Simulation summary

aqueous [Hf(CHO2)(OH)3(H2O)2], distorted octahedral, singlet, ligand bound by 1 carboxyl O; ligand, in any protonation state: formate; ωB97M-V/SMD//B3LYP-D4 with no outer waters; Wiberg bond order of the Hf–O(carboxyl) bond 0.46; lowest Wiberg index between hafnium and a hydroxo ligand 0.83; highest WBI among the Hf–OH bonds 0.86; WBI_min(Hf–OH2) 0.29; WBI_max(Hf–OH₂) 0.33
aqueous [Hf(C2H3O2)(OH)(H2O)4]²⁺, pentagonal bipyramidal, singlet, ligand bound by 2 carboxyl O; ligand, in any protonation state: acetate; ωB97M-V/SMD//B3LYP-D4 with no outer waters; Wiberg bond order of the Hf–O(carboxyl) bond 0.42; Hf–hydroxido Wiberg BO 1.11; WBI_min(Hf–OH2) 0.35; WBI_max(Hf–OH₂) 0.41